DFT results

r²SCAN with HSE06 band edges run on Ni2Ge on 3C-SiC(110) (remark: this method failed its lab check) finished: Schottky barrier Φn = 0.62 eV, Schottky barrier Φp = 1.61 eV
a dielectric-dependent hybrid+SOC run on BiInO₃/LaLuO₃ (substrate: LaLuO₃(001)) finished: valence-band offset (first layer minus the second layer) = 0.479 eV, computed Eg(first layer) = 3.300 eV, computed Eg(second layer) = 6.562 eV
r²SCAN+rVV10 with HSE06 band edges run on P-4m2 InGaP2(112) [zincblende (110)] on I-42d CdSiAs2(110), fit 3 (remark: not checked against measurements) finished: valence-band offset (film minus the substrate) = -0.20 eV, conduction-band offset (film minus the substrate) = 0.13 eV
r²SCAN+rVV10 with HSE06 band edges run on Sr₂Sn(100) [Pnma]/Sr₃P₂O₈(011̄5) [R3̄m] finished: valence-band offset (film minus the substrate) = 5.14 eV, conduction-band offset (film minus the substrate) = -1.87 eV